Relaxed structures from a DFT study of the Sb vacancy at the Al core of the 30° Shockley partial in AlSb (F-43m)

They can include metastable forms and reference structures, such as a clean host or a free molecule. Learned potentials proposed many of the starting structures, and made any amorphous part.

The defect in the dipole's cell (Al288Sb287, charge +3), relaxed in r2SCAN:
575
Lattice="23.3494 -21.4254 1.0394 22.1577 21.4254 -0.9375 0 0 17.4789" pbc="T T T"
Sb 13.607 10.242 -0.408
Al 16.149 11.114 -0.273
Al 31.285 11.147 -0.321
Sb 16.181 13.809 -0.257
Sb 18.726 6.685 -0.217
Sb 26.303 6.673 -0.175
Al 21.255 7.563 -0.179
Al 28.814 7.559 -0.227
Sb 21.226 10.238 -0.199
Sb 28.784 10.229 -0.236
Al 23.751 11.122 -0.188
Sb 23.754 13.799 -0.154
Al 18.729 14.676 -0.171
Al 26.272 14.69 -0.181
Sb 23.867 3.11 -0.088
Al 18.796 4.012 -0.141
Al 26.377 4.004 -0.109
Sb 18.81 17.364 -0.076
Sb 26.297 17.366 -0.101
Al 23.989 0.439 0.043
Al 16.569 0.458 0.047
Al 21.352 18.289 -0.048
Sb 14.115 -0.487 0.136
Al 14.137 -3.167 0.3
Al 29.256 -3.116 0.252
Sb 34.34 -3.969 0.389
Al 11.679 -6.864 0.505
Al 34.406 -6.703 0.509
Sb 11.707 -4.236 0.509
Sb 9.13 -7.626 0.646
Al 36.945 -3.707 0.745
Al 6.643 -3.147 0.771
Sb 6.697 -0.455 0.931
Al 4.254 0.492 1.042
Sb 44.91 -0.452 1.168
Al 42.452 0.533 1.227
Sb 4.615 3.147 1.32
Al 7.186 4.012 1.394
Sb 7.239 6.691 1.494
Al 37.6 4.067 1.66
Sb 37.633 6.727 1.666
Al 9.792 7.539 1.7
Sb 12.439 3.072 1.823
Sb 35.103 3.241 1.812
Al 32.572 7.632 1.815
Sb 32.563 10.287 1.839
Al 12.34 11.149 1.754
Al 14.967 4.001 1.95
Sb 14.909 6.68 1.863
Sb 17.427 10.247 1.923
Sb 10.435 -0.669 1.996
Al 30.152 4.008 2.025
Sb 22.522 6.675 2.014
Sb 30.089 6.68 1.951
Al 17.444 7.564 1.953
Al 25.04 7.56 2.009
Sb 25.008 10.232 1.993
Al 19.962 11.123 1.983
Al 27.525 11.116 1.955
Sb 19.979 13.804 2.019
Sb 27.518 13.787 1.985
Al 22.509 14.696 2.039
Sb 32.705 -0.519 2.106
Sb 20.073 3.117 2.066
Sb 27.651 3.111 2.081
Al 22.593 4.002 2.082
Sb 22.563 17.375 2.132
Al 25.091 18.285 2.112
Sb 25.292 -0.456 2.222
Al 20.231 0.45 2.244
Al 27.795 0.442 2.185
Sb 17.726 -0.447 2.292
Al 12.82 0.447 2.253
Sb 20.419 -18.236 2.406
Al 22.959 -17.36 2.36
Sb 23.003 -14.691 2.445
Al 22.986 -6.681 2.449
Sb 22.922 -4.01 2.375
Al 17.873 -3.118 2.404
Al 25.441 -3.125 2.382
Al 17.985 -13.787 2.508
Al 25.535 -13.81 2.452
Sb 17.974 -11.123 2.536
Sb 25.547 -11.136 2.483
Al 28.08 -10.261 2.53
Al 20.495 -10.236 2.485
Sb 20.466 -7.567 2.466
Sb 28.062 -7.583 2.5
Sb 15.373 -4.028 2.499
Sb 30.549 -4.023 2.483
Al 15.416 -6.7 2.552
Al 30.592 -6.703 2.585
Al 10.397 -3.282 2.62
Al 33.076 -3.13 2.59
Sb 33.161 -11.186 2.688
Al 12.93 -10.28 2.682
Sb 12.918 -7.621 2.714
Sb 35.697 -7.564 2.736
Al 7.869 -6.753 2.843
Al 38.24 -6.7 2.938
Sb 7.882 -4.09 2.904
Sb 38.292 -3.941 3.028
Al 8.163 0.459 3
Al 40.893 -3.152 3.134
Al 34.571 0.998 3.066
Sb 3.084 -0.459 3.235
Sb 41.127 -0.463 3.336
Al 0.605 0.477 3.299
Sb 8.504 3.083 3.562
Sb 38.853 3.319 3.877
Al 11.082 3.907 3.943
Sb 11.075 6.613 3.914
Al 36.366 7.62 3.873
Al 33.874 4.2 4.045
Sb 33.827 6.83 4.002
Al 13.609 7.545 4.024
Sb 13.607 10.245 3.965
Al 31.301 11.146 4.043
Al 38.938 0.722 4.086
Al 28.823 7.572 4.137
Sb 28.793 10.242 4.129
Al 16.139 11.144 4.083
Sb 16.159 13.848 4.105
Sb 16.254 3.113 4.175
Sb 31.441 3.091 4.193
Al 18.788 4.002 4.231
Sb 18.721 6.678 4.152
Sb 26.313 6.675 4.191
Al 21.25 7.56 4.191
Sb 21.228 10.238 4.17
Al 23.753 11.126 4.18
Sb 23.764 13.805 4.213
Al 18.709 14.701 4.195
Al 26.288 14.697 4.186
Sb 23.871 3.112 4.276
Al 26.377 4.004 4.256
Sb 18.758 17.387 4.295
Sb 26.341 17.377 4.265
Al 21.308 18.284 4.319
Sb 21.53 -0.45 4.416
Sb 28.997 -0.465 4.417
Al 24.03 0.444 4.398
Al 31.493 0.388 4.359
Al 16.404 0.45 4.444
Sb 24.177 -18.276 4.542
Al 26.719 -17.375 4.553
Al 19.239 -17.295 4.631
Sb 26.785 -14.701 4.642
Al 21.767 -13.778 4.642
Sb 24.256 -7.566 4.644
Sb 19.146 -4.013 4.585
Sb 26.72 -4.02 4.59
Al 21.655 -3.119 4.551
Al 29.24 -3.127 4.636
Sb 13.876 -0.469 4.562
Sb 19.24 -14.641 4.69
Al 29.327 -13.824 4.709
Sb 21.759 -11.112 4.671
Sb 29.355 -11.141 4.729
Al 16.719 -10.242 4.735
Al 24.285 -10.237 4.665
Sb 16.694 -7.577 4.721
Al 19.206 -6.682 4.654
Al 26.782 -6.693 4.673
Al 14.096 -3.138 4.673
Sb 14.214 -11.154 4.83
Al 31.895 -10.266 4.849
Sb 31.902 -7.567 4.793
Sb 34.457 -3.931 4.816
Al 11.622 -6.692 4.88
Al 34.433 -6.648 4.9
Sb 11.588 -3.997 4.891
Sb 9.126 -7.614 5.013
Al 6.71 -3.154 5.134
Sb 6.974 -0.472 5.239
Al 37.015 -3.115 5.254
Al 4.45 0.46 5.373
Sb 44.809 -0.457 5.542
Al 42.328 0.484 5.639
Al 35.002 0.819 5.566
Sb 4.644 3.131 5.679
Al 7.203 4.003 5.743
Sb 37.32 -0.461 5.763
Sb 7.25 6.685 5.852
Al 37.593 4.205 6.091
Sb 37.626 6.837 6.07
Al 9.797 7.54 6.063
Al 12.338 11.156 6.126
Sb 12.4 3.046 6.216
Sb 35.106 3.362 6.237
Sb 14.897 6.662 6.236
Al 32.568 7.641 6.221
Sb 32.561 10.294 6.219
Al 14.945 3.977 6.327
Sb 30.085 6.683 6.313
Al 17.433 7.562 6.315
Sb 17.419 10.249 6.277
Al 19.956 11.125 6.345
Al 27.526 11.111 6.324
Sb 20.079 3.117 6.431
Sb 27.643 3.112 6.444
Al 22.598 4.002 6.449
Al 30.144 4.011 6.362
Sb 22.525 6.674 6.38
Al 25.043 7.558 6.374
Sb 25.009 10.23 6.36
Sb 19.975 13.807 6.373
Sb 27.513 13.78 6.359
Al 22.506 14.698 6.4
Sb 22.562 17.378 6.481
Al 25.091 18.29 6.46
Sb 17.756 -0.453 6.592
Sb 25.259 -0.457 6.613
Sb 32.863 -0.422 6.555
Al 20.254 0.449 6.575
Al 27.752 0.443 6.592
Al 22.94 -17.367 6.741
Sb 20.409 -18.272 6.793
Sb 22.995 -14.695 6.82
Al 25.526 -13.804 6.827
Sb 20.467 -7.556 6.845
Al 22.987 -6.678 6.825
Sb 15.376 -4.034 6.84
Sb 22.919 -4.008 6.753
Al 17.875 -3.122 6.758
Al 25.436 -3.125 6.757
Al 12.666 0.428 6.804
Al 17.992 -13.753 6.898
Sb 17.982 -11.095 6.919
Sb 25.547 -11.129 6.854
Al 28.081 -10.252 6.904
Al 20.502 -10.223 6.863
Sb 28.072 -7.572 6.871
Al 15.422 -6.704 6.907
Sb 30.566 -3.998 6.852
Al 33.091 -3.072 6.932
Al 12.93 -10.285 7.017
Sb 12.921 -7.627 7.007
Al 30.603 -6.683 6.953
Sb 33.163 -11.187 7.056
Sb 35.704 -7.567 7.113
Al 7.865 -6.765 7.221
Al 10.373 -3.28 7.193
Al 38.243 -6.701 7.337
Sb 7.862 -4.106 7.309
Sb 38.3 -4.008 7.438
Al 40.862 -3.126 7.533
Sb 3.113 -0.45 7.518
Al 0.62 0.473 7.608
Al 8.006 0.486 7.552
Sb 10.37 -0.663 7.807
Sb 41.039 -0.445 7.803
Al 38.549 0.511 8.015
Sb 8.466 3.113 7.952
Sb 38.802 3.174 8.193
Al 11.059 3.921 8.323
Sb 11.065 6.621 8.286
Al 36.345 7.672 8.275
Sb 13.609 10.24 8.331
Al 33.822 4.135 8.439
Sb 33.835 6.788 8.392
Al 13.604 7.544 8.394
Al 31.287 11.146 8.416
Sb 16.275 3.114 8.54
Sb 18.727 6.686 8.512
Al 28.817 7.558 8.509
Sb 21.226 10.24 8.533
Sb 28.786 10.228 8.499
Al 16.149 11.121 8.456
Al 23.751 11.123 8.547
Sb 16.181 13.809 8.47
Sb 23.867 3.111 8.648
Sb 31.373 3.148 8.567
Al 18.797 4.013 8.593
Al 26.378 4.004 8.627
Sb 26.305 6.673 8.562
Al 21.255 7.564 8.556
Sb 23.753 13.8 8.578
Al 18.72 14.694 8.561
Al 26.272 14.689 8.553
Sb 18.793 17.376 8.647
Sb 26.296 17.364 8.631
Al 31.536 0.488 8.686
Al 21.334 18.288 8.685
Sb 29.054 -0.452 8.767
Sb 21.481 -0.446 8.798
Al 23.988 0.441 8.781
Al 16.57 0.458 8.785
Sb 24.186 -18.282 8.904
Al 26.726 -17.38 8.908
Al 21.639 -3.115 8.923
Sb 14.116 -0.487 8.874
Al 19.163 -17.359 8.997
Sb 26.789 -14.706 9.002
Al 21.743 -13.8 9.014
Sb 21.755 -11.129 9.041
Al 24.28 -10.244 9.037
Sb 24.259 -7.571 9.014
Al 19.193 -6.674 9.028
Al 26.785 -6.689 9.04
Sb 19.128 -4.004 8.958
Sb 26.726 -4.015 8.959
Al 14.139 -3.167 9.039
Al 29.246 -3.118 9.001
Sb 19.22 -14.69 9.06
Al 29.332 -13.836 9.072
Sb 29.357 -11.151 9.096
Al 16.706 -10.228 9.113
Sb 16.678 -7.562 9.099
Sb 14.184 -11.097 9.219
Al 31.894 -10.267 9.216
Sb 31.9 -7.569 9.16
Al 11.681 -6.866 9.243
Sb 11.709 -4.237 9.247
Sb 34.454 -3.927 9.166
Al 34.429 -6.636 9.261
Sb 9.132 -7.628 9.383
Al 6.643 -3.15 9.505
Al 37.007 -3.069 9.621
Sb 6.697 -0.458 9.661
Al 4.254 0.491 9.769
Sb 44.89 -0.456 9.893
Al 42.401 0.468 9.957
Sb 37.162 -0.407 10.117
Sb 4.616 3.144 10.057
Al 7.185 4.01 10.132
Sb 7.239 6.689 10.233
Al 37.567 4.112 10.397
Sb 37.62 6.765 10.418
Al 9.79 7.537 10.438
Al 12.338 11.149 10.491
Sb 12.439 3.07 10.562
Sb 35.067 3.28 10.59
Sb 14.91 6.676 10.6
Al 32.561 7.657 10.579
Sb 17.432 10.233 10.647
Sb 32.557 10.307 10.589
Sb 10.434 -0.671 10.731
Al 14.967 3.998 10.688
Sb 30.081 6.693 10.694
Al 17.447 7.556 10.685
Al 25.041 7.561 10.747
Sb 25.008 10.234 10.73
Al 19.963 11.12 10.716
Al 27.526 11.116 10.692
Sb 19.982 13.8 10.742
Sb 27.516 13.787 10.722
Sb 20.072 3.121 10.804
Sb 27.638 3.114 10.821
Al 22.593 4.004 10.82
Al 30.133 4.022 10.769
Sb 22.521 6.676 10.751
Al 22.51 14.693 10.773
Al 25.091 18.282 10.844
Sb 32.721 -0.45 10.887
Al 27.777 0.445 10.938
Sb 22.566 17.371 10.858
Sb 25.279 -0.456 10.966
Sb 17.727 -0.444 11.032
Al 12.819 0.445 10.992
Al 20.231 0.453 10.983
Sb 20.412 -18.285 11.144
Al 22.935 -17.373 11.1
Sb 22.917 -4.01 11.116
Al 17.874 -3.115 11.145
Al 25.434 -3.124 11.121
Sb 22.997 -14.702 11.184
Al 25.528 -13.815 11.192
Sb 25.545 -11.14 11.223
Al 20.494 -10.234 11.227
Sb 20.466 -7.565 11.207
Sb 28.062 -7.583 11.239
Al 22.985 -6.681 11.189
Sb 15.373 -4.022 11.241
Sb 30.546 -4.017 11.221
Al 17.974 -13.781 11.257
Sb 17.976 -11.118 11.28
Al 28.077 -10.261 11.269
Al 15.416 -6.693 11.296
Al 30.591 -6.696 11.317
Al 33.06 -3.078 11.261
Sb 33.161 -11.189 11.425
Al 12.925 -10.263 11.437
Al 10.396 -3.284 11.358
Al 35.025 0.737 11.362
Sb 12.916 -7.608 11.461
Sb 35.71 -7.574 11.468
Al 7.869 -6.754 11.582
Sb 7.88 -4.091 11.641
Al 38.257 -6.728 11.681
Al 8.16 0.455 11.735
Sb 38.337 -4.041 11.752
Al 40.894 -3.147 11.877
Sb 3.095 -0.462 11.962
Al 0.617 0.471 12.009
Sb 41.144 -0.475 12.119
Al 38.657 0.42 12.224
Sb 8.502 3.079 12.3
Sb 38.808 3.111 12.515
Al 36.357 7.629 12.619
Al 11.08 3.902 12.681
Sb 11.073 6.606 12.652
Sb 13.608 10.232 12.699
Al 33.849 4.203 12.775
Sb 33.821 6.835 12.756
Al 13.607 7.535 12.762
Al 16.153 11.095 12.822
Al 31.297 11.154 12.794
Sb 16.19 13.779 12.818
Sb 16.254 3.114 12.915
Sb 31.416 3.117 12.933
Sb 18.72 6.678 12.891
Sb 26.309 6.679 12.933
Al 21.25 7.56 12.93
Al 28.818 7.579 12.881
Sb 21.227 10.238 12.907
Sb 28.789 10.248 12.872
Al 23.753 11.126 12.919
Al 18.725 14.673 12.931
Al 26.287 14.697 12.925
Sb 23.866 3.114 13.018
Al 18.788 4.002 12.971
Al 26.372 4.007 12.998
Sb 23.764 13.805 12.951
Sb 18.793 17.355 13.01
Sb 26.339 17.377 13.002
Al 24.024 0.445 13.142
Al 31.486 0.424 13.081
Al 21.332 18.275 13.057
Sb 28.999 -0.459 13.159
Sb 21.525 -0.449 13.158
Al 16.403 0.451 13.184
Sb 24.178 -18.281 13.273
Al 19.155 -17.378 13.339
Al 26.717 -17.378 13.288
Sb 19.145 -4.012 13.326
Sb 26.712 -4.023 13.327
Al 21.653 -3.118 13.293
Sb 13.874 -0.467 13.302
Sb 19.218 -14.705 13.418
Sb 26.784 -14.705 13.379
Al 21.739 -13.808 13.375
Al 29.325 -13.826 13.447
Sb 21.749 -11.135 13.408
Al 24.274 -10.249 13.403
Sb 24.25 -7.576 13.382
Al 19.205 -6.682 13.394
Al 26.776 -6.697 13.408
Al 14.094 -3.135 13.415
Al 29.227 -3.121 13.362
Sb 29.354 -11.144 13.466
Al 16.717 -10.239 13.475
Sb 16.693 -7.575 13.463
Sb 31.904 -7.569 13.523
Sb 34.464 -3.93 13.496
Sb 14.212 -11.147 13.581
Al 31.894 -10.267 13.583
Al 11.619 -6.686 13.627
Al 34.435 -6.644 13.611
Sb 11.585 -3.992 13.634
Sb 9.122 -7.607 13.758
Al 6.709 -3.155 13.873
Al 37.043 -3.161 13.915
Sb 6.974 -0.473 13.978
Al 35.064 0.755 13.977
Al 4.45 0.459 14.109
Sb 44.877 -0.469 14.274
Al 42.41 0.467 14.297
Sb 37.357 -0.517 14.422
Sb 4.643 3.129 14.416
Al 7.202 4 14.481
Sb 7.248 6.681 14.589
Al 37.59 4.109 14.697
Sb 37.635 6.76 14.78
Al 9.796 7.534 14.8
Sb 35.111 3.25 14.9
Al 12.337 11.141 14.857
Sb 12.399 3.046 14.956
Sb 14.897 6.66 14.977
Al 32.568 7.639 14.966
Sb 17.424 10.235 15.029
Sb 32.56 10.293 14.968
Al 14.944 3.975 15.068
Al 30.132 4.022 15.092
Sb 22.522 6.675 15.122
Sb 30.08 6.692 15.06
Al 17.435 7.551 15.063
Al 25.04 7.56 15.116
Sb 25.006 10.231 15.102
Al 19.96 11.115 15.09
Al 27.522 11.114 15.068
Sb 19.983 13.797 15.119
Sb 27.51 13.783 15.102
Al 22.513 14.694 15.145
Sb 32.941 -0.389 15.219
Sb 20.078 3.118 15.174
Sb 27.636 3.113 15.189
Al 22.596 4.003 15.192
Sb 22.572 17.374 15.227
Al 25.1 18.289 15.204
Sb 17.754 -0.453 15.333
Al 27.752 0.443 15.327
Al 20.251 0.45 15.317
Sb 25.259 -0.459 15.355
Sb 20.407 -18.287 15.501
Al 22.935 -17.372 15.468
Sb 22.918 -4.012 15.493
Al 17.874 -3.123 15.498
Al 25.434 -3.126 15.496
Al 12.663 0.428 15.545
Sb 22.993 -14.701 15.551
Al 17.985 -13.78 15.612
Al 25.524 -13.807 15.562
Sb 25.544 -11.133 15.591
Al 28.079 -10.255 15.639
Al 20.496 -10.235 15.598
Sb 20.464 -7.566 15.583
Sb 28.069 -7.575 15.606
Al 15.42 -6.704 15.648
Al 22.984 -6.683 15.562
Sb 15.374 -4.034 15.581
Sb 30.558 -4 15.575
Al 33.066 -3.042 15.56
Sb 17.978 -11.117 15.652
Al 30.6 -6.686 15.676
Sb 33.16 -11.194 15.79
Al 12.929 -10.286 15.764
Sb 12.92 -7.627 15.752
Sb 35.701 -7.58 15.832
Al 10.37 -3.276 15.935
Al 7.861 -6.76 15.965
Al 38.27 -6.806 16.038
Sb 7.859 -4.102 16.052
Sb 38.366 -4.102 16.065
Al 38.944 0.628 16.151
Al 40.925 -3.193 16.255
Sb 3.13 -0.451 16.267
Al 8.002 0.486 16.294
Al 0.642 0.474 16.35
Sb 41.232 -0.517 16.526
Sb 10.367 -0.661 16.551
Sb 8.464 3.113 16.692
Sb 38.812 3.164 16.886
Sb 11.064 6.621 17.026
Al 36.36 7.621 16.981
Al 11.058 3.921 17.064
Al 33.844 4.069 17.1
Sb 33.852 6.733 17.115
Al 13.603 7.543 17.134
Al 31.575 0.486 17.346
Sb 16.274 3.114 17.282
Sb 31.381 3.141 17.292
Sb 29.084 -0.451 17.492
Sb 21.481 -0.449 17.538
Sb 24.185 -18.279 17.636
Al 26.727 -17.382 17.646
Al 19.191 -17.357 17.705
Sb 26.787 -14.708 17.739
Al 21.749 -13.802 17.746
Sb 19.127 -4.009 17.697
Sb 26.733 -4.013 17.697
Al 21.639 -3.118 17.663
Sb 19.222 -14.69 17.785
Al 29.331 -13.842 17.81
Sb 29.35 -11.157 17.833
Sb 21.755 -11.131 17.777
Al 16.705 -10.242 17.843
Al 24.281 -10.244 17.775
Sb 16.676 -7.574 17.835
Sb 24.26 -7.571 17.752
Al 19.191 -6.681 17.765
Al 26.787 -6.689 17.778
Sb 31.873 -7.59 17.894
Sb 14.191 -11.138 17.95
Al 31.889 -10.287 17.952
